DFT results

crystal & space group & case & method & result \\
\hline
BaO$_3$ & Aea2, No. 41 & - & GGA-PBEsol & volume 16.4 Å³/atom \\
In$_3$Ag$_3$Y$_2$Gd & Amm2, No. 38 & - & GGA-PBEsol & mean distance from Y to its 11 nearest neighbours 3.219 Å \\
ordered Y$_2$AgIn$_{0.5}$Ga$_{0.5}$ & R-3m, No. 166 & (11-20) facet, 7.7 Å film & r2SCAN+D3(BJ)-ATM & density of states within about 0.2 eV of the Fermi level 0.678 states/eV per atom \\
Ta$_2$CS$_2$ & - & vanadium replacing Ta in a sheet, 1 in 14 & r²SCAN & substitution energy 0.58 eV \\
ordered In$_{0.25}$Al$_{0.75}$P$_{0.75}$Sb$_{0.25}$ & R3m, No. 160 & (11-20) facet, 10.1 Å film & r2SCAN+D3(BJ) & ionization energy 5.19 eV \\
La3CoSn & Pm-3m & Cu substituting for Co, 1 in 8 & MACE-MPA-0 (machine-learned potential) & substitution energy 1.14 eV \\
ordered W$_{0.5}$Mo$_{0.5}$SSe & Pmc2$_1$, No. 26 & two-dimensional (2D) nanosheet, 2 layers & r2SCAN+rVV10 & electron affinity 4.05 eV \\
Rh$_2$CrSe$_4$ & P-1, No. 2 & - & r²SCAN & density of states within about 0.4 eV of the Fermi level 0.343 states/eV per atom; largest spin moment on one atom 3.341 μB \\